Calculated properties

Task: estimate the r2SCAN meta-GGA result for BaAu2P4(001) surface in Fddd (top layer half a layer of Ba, then 2 P).
Answer: change in distance of the outermost Ba atoms from the slab midplane on relaxation -0.69 Å

Q: What does r2SCAN meta-GGA give for the (010) surface of Gd2W4O15 in P-1 (ending in O over O and W)?
A: The change in distance of the outermost O atoms from the slab midplane on relaxation is 0.80 Å.